formula; space group; case; method; result
rhombohedral Sc2GeI2; R-3m; -; Boltzmann equation in r2SCAN+rVV10; "relative coherence contribution to the lattice thermal conductivity at 300 K (BTE, r2SCAN) 1.67 %; ratio of largest to smallest principal lattice thermal conductivity at 300 K from the phonon Boltzmann equation at the r²SCAN level 9.11; lowest principal lattice thermal conductivity at 300 K from the phonon Boltzmann equation with r2SCAN force constants 0.89 W m⁻¹ K⁻¹; r2SCAN BTE mode-averaged phonon linewidth normalized by frequency at 300 K 1.41 %; orientation-averaged phonon thermal conductivity at 300 K from r²SCAN Boltzmann transport calculations 5.67 W m⁻¹ K⁻¹"
CsIn3O5; Pnma; (101) surface; DFT-r2SCAN; specific surface energy 0.59 J/m2